DFT results

Compound	Space group	Case	Theory	Remark	Result
Y3Ru2Au	P4/mmm	-	SevenNet-l3i5 (machine-learned potential)	-	incompressibility 106 GPa
Pt2S3Se	C2/m	2D sheet, thickness of 2 layers	HSE06+D3	-	cleavage energy 0.29 J/m^2
BaMg2AuSi	I4mm	(100) surface, 9.1 Å film	PBEsol	-	surface formation energy 0.93 J/m^2
Ir2Rh3	P21/m	-	HISS+SOC	-	calculated energy gap 0.00 eV
Ta2RuNiSn2	I-42d	-	PBEsol	-	m_h* (harmonic average over directions) 0.547 m₀
RhPt(110) surface	I41/amd	9.5 Å thick	HSE06	-	work function 5.10 eV
Pd5AgSn3	P63/mcm	neutral Pd vacancy (11-fold site), 36 atoms per supercell	r2SCAN+SOC	-	DOS within ~0.4 eV of E_F 0.340 states/eV per atom
Au4AgCu2	Pbam	neutral Au vacancy (11-fold site), 28-atom cell, from the pure elements	LDA	doubtful: it includes the strain energy of another functional's geometry	E_f 1.88 eV
AgAl3AsPTe2	I212121	-	HSE06	-	V/N 25.9 Å³/atom
Ti5Pd6Al	Immm	-	r2SCAN	-	ΔE_f -0.61 eV atom⁻¹
Ta3Nb5As3P5	P1	S substituting for P (next to 6 Nb), on 1 of 10 sublattice sites	r2SCAN	-	energy of substitution -0.21 eV
IrRhGe4	I41/amd	(110) surface, 8.3 Å film	r2SCAN	-	DOS within ~0.2 eV of E_F 0.481 states/eV per atom